Within DFT-r2SCAN, the Ta$_{\mathrm{W}}$–H$_{\mathrm{i}}$ complex in 2H-Se$_{2}$W (space group P6$_{3}$/mmc) (2H phase, at the experimental lattice parameters, q = 0) is found to have a mean Bader charge per atom for 4 Se atoms lying 2.4 Å from the defect center of -0.58 e, a mean Bader charge per atom for 2 W atoms lying 2.5 Å from the defect center of 1.17 e, a mean Bader charge per atom for 2 Se atoms lying 3.3 Å from the defect center of -0.51 e, a mean Bader charge per atom for 2 Se atoms lying 3.4 Å from the defect center of -0.61 e, a mean Bader charge per atom for 2 W atoms lying 3.4 Å from the defect center of 1.06 e and a mean Bader charge per atom for 2 W atoms lying 4.2 Å from the defect center of 1.05 e.